Simulation summary

Compound & Symmetry & Case & Functional & Remark & Result \\
\hline
the reaction Co(iPr-dad)2* → Co(CH3CH(CH3)NCHCNCH(CH3)CH3)(iPr-dad)* + H* on Co/Si-terminated CoSi(100) precovered with 1.9 N(CH3)2 per nm² & - & 1.56 nm² cell, iPr-dad: 1,4-diisopropyl-1,4-diazabutadiene & rev-vdW-DF2 & - & C-H distance in the transition state (breaking bond) 1.68 Å; magnitude of the transition state's imaginary frequency (rigid slab) 604 cm-1; net Bader charge on the adsorbate in the transition state -0.18 e; zero-point correction to the forward barrier -0.15 eV \\
cubic PtAl$_{2}$ & No. 225 & isolated 0.83 nm thick (110) slab, 4-atomic-layer film with current flowing along [1$\bar{1}$0] at 300 K & PBEsol on rescaled r2SCAN geometries & not checked against measurements & ballistic conductance per width 7.46 G₀/nm; ballistic conductance per cross-sectional area 0.694 ×10¹⁵ S/m²; ratio to the bulk's ballistic conductance per area 0.779; ratio to the bulk's conductivity (at the same constant relaxation time) 0.554 \\
amorphous 1:1:4 indium-gallium-zinc oxide & - & Ga atom (bonded to 4 O; 3.84 Å from the defect) at an O vacancy with one H 3.6 Å away (charge -1; as H on metal; the missing O was bonded to 2 In and 2 Zn; the metals nearest to the vacant site are In at 1.8 Å, In at 2.1 Å, Zn at 2.3 Å, Zn at 2.4 Å and In at 3.5 Å) & HSE06 on r2SCAN geometries & such values missed their lab check; a learned potential made the glass; it may ionize in a larger cell; metals trap two of the electrons, and in HSE06 such forms are almost never as stable as charge +1 & quadrupole coupling C_Q of ⁷¹Ga 18.9 MHz \\
beta-Ga2O3 & C2/m & Be on Ga's site next to Ge on Ga's site, charge +1, spin 1/2, on the Ga site with 4 O at a mean 1.84 Å and the Ga site with 4 O at a mean 1.84 Å, about C1 symmetry, nucleus: Ge with 4 O at 1.76 to 1.78 Å, part of the defect, 3.35 Å from the atom with the most spin & DD-PBE0 on HSE06 geometries & - & quadrupole coupling eQVzz/h of ⁷³Ge -27.8 MHz; net spin on the atom (in its Voronoi cell) 0.000 electrons \\
oxygen interstitial near the interface between monoclinic HfO$_{2}$(001) and amorphous SiO$_{2}$ & - & 2.3 Å into the monoclinic HfO2 from interface 2, bonded to 3 Hf at charge 0, bonded to 3 Hf at charge -2 & HSE & one site in one model; shallow levels aren't counted; the defect moves or rebonds away from this site; its depth differs with its charge & stable charge with the Fermi level at the VBM of monoclinic HfO2 0.00 e; stable charge with the Fermi level at the CBM of monoclinic HfO2 -2 e \\
a 5-atom Sn cluster on Si(111), with one H on each top Si atom & - & lowest form found, unreacted with the surface & rev-vdW-DF2 & the same calculation in r2SCAN+rVV10 missed its lab check; the intact adatom is only metastable; rests on an intact structure that is metastable against reacting with the surface & binding energy per atom against isolated adatoms (positive if bound) 1.79 eV; energy to detach one atom as an isolated adatom 2.38 eV \\
hydroxylated α-cristobalite SiO$_{2}$(101) with 4.9 single silanols per nm² & - & reaction O-H* + SbCl3 → O-SbCl2* + HCl (first ligand exchange), periodic surface cell, 1.63 nm² & transition-state theory on RPBE//r2SCAN+rVV10 & r2SCAN+rVV10 missed its lab check on barriers; this method's largest rise lies between other states & log10 of the rate of crossing the barrier in s⁻¹ (from the gas at 1 Torr, per free site, 100 °C) -9.6; log10 of the rate of crossing the barrier in s⁻¹ (from the gas at 1 Torr, per free site, 200 °C) -7.6; log10 of the rate of crossing the barrier in s⁻¹ (from the gas at 1 Torr, per free site, 300 °C) -6.2; log10 of the rate of crossing the barrier in s⁻¹ (from the gas at 1 Torr, per free site, 400 °C) -5.2 \\
the reaction Pt(C2H5)F5* → PtF5* + C2H5* on Pt(111) & - & - & harmonic transition-state theory on rev-vdW-DF2 & this method missed its lab check on barriers; only an estimate, as no saddle converged & log10 of the forward rate constant in s⁻¹ (200 °C) -5.4; log10 of the forward rate constant in s⁻¹ (300 °C) -2.3; log10 of the forward rate constant in s⁻¹ (400 °C) -0.1; log10 of the backward rate constant in s⁻¹ (300 °C, per site at unit coverages) -1.5 \\
gas-phase ligand exchange Sb(N(CH3)2)3 + AlCl3 → Sb(N(CH3)2)2Cl + Al(N(CH3)2)Cl2 & - & - & ωB97M-V//ωB97X-D3(BJ) & not checked against measurements & reaction enthalpy at 298 K -31.6 kJ/mol; Gibbs energy of reaction at 100 °C and 1 bar -38.4 kJ/mol; Gibbs energy of reaction at 200 °C and 1 bar -40.2 kJ/mol; Gibbs energy of reaction at 300 °C and 1 bar -42.0 kJ/mol; Gibbs energy of reaction at 400 °C and 1 bar -43.8 kJ/mol \\
m-HfO$_{2}$ & - & Lu–Ta defect pair (Lu$_\text{Hf}$–Ta$_\text{Hf}$), ground-state structure at each charge state q & DD-r2SCAN & not checked against measurements & transition level above valence band (+1/0) 0.78 eV; pressure coefficient of the transition level's height above the valence band (+1/0) 1 meV/GPa; pressure coefficient of the transition level's depth below the conduction band (+1/0) 7 meV/GPa \\
Si2N2O & - & recoiling O atom, sinoite structure, axes c < b < a, bonded to 2 Si, 200-atom cell at 0 K, kicked about 3° off [001], 79° from pointing at a bonded neighbour, on a line that passes 0.2 Å from the O atom 4.8 Å ahead & r2SCAN molecular dynamics & this method missed its lab check in oxides; may be off, as a trajectory didn't conserve energy well; from the kinematics of one head-on collision with a free atom & minimum Xe ion energy to give the threshold recoil (for any lasting damage) 42.3 eV; minimum electron energy to give the threshold recoil (for any lasting damage) 108 keV \\
bare Ir(111) surface & - & band of the skeletal bend at N bonded to two C and two Ir (mixed with the antisymmetric Ir-N stretch of N bonded to two C and two Ir; skeletal bend at Ir bonded to 9 Ir and N; the 2nd highest in wavenumber of 3 such; one mode per cell) at the reacting site before the step NMe2* + H* → HNMe2 (earlier: HNMe2 dissociates at a bond to H), supercell cross-section 1.0 nm² & r2SCAN+rVV10 & such values missed their lab check in r2SCAN+rVV10 & harmonic wavenumber 453 cm-1; harmonic wavenumber with D in place of H 405 cm-1 \\
one Re atom on free-standing monolayer 1H-MoS2 with Re in place of one Mo & - & - & HSE06+rVV10 on r2SCAN+rVV10 geometries & the same calculation in r2SCAN+rVV10 missed its lab check & energy relative to the free atom (at the transition state for passing through) -1.17 eV; energy relative to an adatom on the pristine sheet (at the transition state for passing through) 0.15 eV \\
second intermediate along the reaction coordinate for Si–Ge cleavage by NH$_{2}$O⁻ in water (SiGe modeled as a SiH(OH)$_{2}$-GeH$_{3}$ cluster) & - & 3 further explicit waters, etchant at 1 mol/L, associative path; at this point: with the bond broken and a new group on the center & ωB97M-V/SMD//B3LYP-D4 & - & intrinsic atomic orbital charge on the central Si 1.66 e; intrinsic atomic orbital charge on the leaving Ge -0.38 e \\
interfacial As dangling bond (two Ga and one As back-bond) in Al$_{2}$O$_{3}$ on As-terminated GaAs(001) & - & 1.2 Å into the GaAs from interface 1, the upper As-terminated (001) face of GaAs against Al2O3, total charge 0, reaction: As• + HF → As-F + H & RPBE + transition-state theory with a kT/h prefactor & one path at one site in one model; the released atom ends up bonded, not free; an end point may not be fully relaxed; more than one step, with one saddle converged; not checked against measurements & log10 of the zero-point-corrected reverse rate per second (at 125 °C) 1.9; log10 of the zero-point-corrected reverse rate per second (at 400 °C) 6.6 \\
baddeleyite (ZrO$_{2}$) & - & Al–Si defect pair (Al$_\text{Zr}$–Si$_\text{Zr}$), charge 0, spin 1/2, about C1 symmetry, nucleus: Zr with 7 O at 2.07 to 2.22 Å, 2.22 Å from the atom with the most spin & r2SCAN on HSE06 geometries & a lower, rearranged state exists & quadrupole coupling eQVzz/h of ⁹¹Zr -46.5 MHz; net spin on the atom (in its Voronoi cell) -0.011 electrons \\
orthorhombic TiSi$_{2}$ & No. 63 & interstitial P (P$_\text{i}$), other low-lying configuration, P substitutes for a kicked-out Si, 3 Si and 4 Ti nearest neighbours, Si sublattice distorted, 0.35 Å off nearest ideal Si site & r²SCAN & - & vibrational energy ħω of P in the fixed host (lowest of three modes) 29 meV; vibrational energy ħω of P in the fixed host (middle of three modes) 34 meV; vibrational energy ħω of P in the fixed host (highest of three modes) 49 meV \\
polar orthorhombic (Pca21) Hf0.5Zr0.5O2 with La on 6.25% of the cation sites and Ta on 6.25% of the cation sites & - & (001) film at -2% biaxial strain, one quasi-random Hf14Zr14La2Ta2O64 cell, uniform polarization reversal through the tetragonal structure & GGA-PBEsol & the same calculation in r2SCAN+rVV10 missed its lab check; real films switch at far lower fields & intrinsic coercive field from the path's steepest slope (forward) 9.9 MV/cm; intrinsic coercive field from the path's steepest slope (backward) 10.6 MV/cm \\
cubic C & No. 227 & Mg–N defect pair (Mg$_\text{C}$–N$_\text{C}$), charge 0, spin 1/2, about Cs symmetry, nucleus: Mg with 1 N at 1.80 Å and 11 C at 1.84 to 2.57 Å, part of the defect, 1.87 Å from the atom with the most spin & r2SCAN on HSE06 geometries & - & quadrupole coupling eQVzz/h of ²⁵Mg 20.9 MHz; net spin on the atom (in its Voronoi cell) 0.061 electrons \\
MgO & Fm-3m & B on Mg's site next to Ga on Mg's site, charge +1, spin 1/2, about Cs symmetry, nucleus: B with 3 O at 1.53 Å and 3 Mg at 2.53 Å, part of the defect and with the most spin & DD-PBE0 on HSE06 geometries & this charge is never the stable one & isotropic ¹¹B hyperfine coupling a 659 MHz; axial ¹¹B hyperfine coupling b (A∥ = a + 2b) 39.0 MHz; quadrupole coupling eQVzz/h of ¹¹B -1.56 MHz; net spin on the atom (in its Voronoi cell) 0.672 electrons \\
the gas-phase protolysis Hf(CH3O)3(NH2) + NH3 → Hf(CH3O)2(NH2)2 + CH3OH & - & - & ωB97X-D3(BJ) & - & reaction entropy at 298 K and 1 bar 10.0 J/(mol K); zero-point contribution to the reaction enthalpy 1.1 kJ/mol \\
TiN & No. 225 & ordered Al-for-Ti substitution (1 per 8 Ti sites), neutral Ti7AlN8 cell of symmetry Fm-3m, in tension along [100], other stresses relaxed & RPBE & - & true tensile stress (at 15% tensile strain) 27.6 GPa; true tensile stress (at 17.5% tensile strain) 26.8 GPa \\
hexagonal GaN & - & Li–vacancy defect pair (Li$_\text{Ga}$–V$_\text{N}$), charge +1, atom: Ga with 3 N at 1.86 to 1.88 Å, 2.3 Å from the defect & r²SCAN & - & Bader charge of Ga (ground state) 1.48 e; change in the Bader charge of Ga (from the perfect crystal) -0.13 e \\
orthorhombic Si$_{2}$CN$_{4}$ & No. 41 & Sc dopant on a Si site (Sc$_\text{Si}$), growth conditions Δμ_Sc = -4.75 eV and Δμ_Si = -2.98 eV, measured from the elemental solids or gases & r2SCAN with HSE06 band edges & the host itself is unstable; the chemical potentials are unsure; not converged with the cell's size; not checked against measurements & formation energy with Fermi level at valence band top (charge -1) 4.24 eV; formation energy with Fermi level in mid gap 1.35 eV \\
RuF5 adsorbed on the Ru(0001) surface precovered with 7.9 × 10^14 NH/cm² & - & 1.02 nm² surface supercell & RPBE//rev-vdW-DF2 & the same calculation in rev-vdW-DF2 missed its lab check on clean surfaces; the layer rearranges into a higher form than its reference, and a lower one may exist & adsorption energy (negative if bound) -2.07 eV; change in adsorption energy from the clean surface (positive if weaker) 0.75 eV \\
amorphous Ga-Zn mixed oxide with a molar Ga-to-Zn ratio of 1:1 & - & Ga atom (with a share of the trapped electrons; neighbours O at 1.86, 1.92 and 1.96 Å; nearest metal Zn at 2.44 Å; 3.38 Å from the defect) at interstitial H (charge -1; as a hydroxyl; nearest metals Zn at 2.2 Å, Zn at 2.3 Å, Ga at 2.4 Å, Ga at 2.5 Å and Zn at 2.6 Å) & r²SCAN & such values missed their lab check; a learned potential made the glass; metals trap two of the electrons; includes a lasting rearrangement of the glass & quadrupole coupling C_Q of ⁷¹Ga -26.6 MHz; field-gradient asymmetry η 0.21 \\
initially bare ZrN(100) after substitution of 2.4 N/nm² by O & - & 0.84 nm^2 surface supercell & r2SCAN+rVV10 & - & mean Bader charge before the modification (surface Zr bonded to 1 O of the added atoms) 1.96 e; mean Bader charge after the modification (surface Zr bonded to 1 O of the added atoms) 1.93 e; mean length of the intact back bonds to N before the modification (surface Zr bonded to 1 O of the added atoms) 2.272 Å; mean length of the intact back bonds to N after the modification (surface Zr bonded to 1 O of the added atoms) 2.252 Å \\
gaseous SnMe2I2 & - & name: diiododimethyltin & binary-encounter-Bethe (BEB) theory on G0W0 levels//ωB97X-D3(BJ) & not checked against measurements & electron energy at the peak of the ionization cross section 57 eV \\
free-standing TiO$_{2}$(101) thin film (rutile, P42/mnm, 6 cation layers) & - & 2×1 cell, 1 × (O → 2 Cl) on each face, 50 Å² cell & r2SCAN+rVV10 & not checked against measurements; the k-mesh can miss a band edge & ionisation energy (mean of both faces) 8.14 eV; electron affinity (mean of both faces) 5.78 eV; calculated band gap (counting any surface states) 2.37 eV \\
amorphous Al2O3 with 7.2 OH per nm² & - & C atom (bonded to 2 H, O and C; one of 4 alike) of intact adsorbed Si(OEt)4, coverage 0.45 per nm² & r2SCAN on r2SCAN+rVV10 geometries & one small patch, and a learned potential made the glass; the surface is metastable, as it has a lower form & Bader charge of C (ground state) 0.47 e; Bader charge of C (with the core hole, counting its charge) -0.64 e; adsorbate's gain of Bader electrons with the core hole (which overstates the charge transfer) 0.09; range of the initial-state C 1s shifts over the like atoms (highest less lowest) 0.46 eV \\
gas-phase reaction AlMeCl2(CO) → AlMeCl2 + CO & - & - & a collision-limit estimate on r2SCAN-D4//PBE0-D3(BJ) & not checked against measurements & log10 of an upper bound on the high-pressure rate constant in s⁻¹ (200 °C) 12.4 \\
Mg at the Σ11 (113)[1-10] symmetric tilt grain boundary in bcc Mo & - & most stable site, one solute atom per 0.99 nm² & r²SCAN & - & shortest Mg-Mo distance from the solute 2.80 Å; Bader charge of the Mg solute 1.57 e; Voronoi volume of the Mg solute 20.6 Å³ \\